First-principles data

* C segregated to the Σ75 (3 -4 0)/(2 -11 10) asymmetric grain boundary (52.2°) in fcc Rh, lowest arrangement found, 1.85 solute atoms per nm²: RPBE (remark: not checked against measurements) mean E_seg per solute from the lowest-energy site in bulk Rh, negative if bound -0.62 eV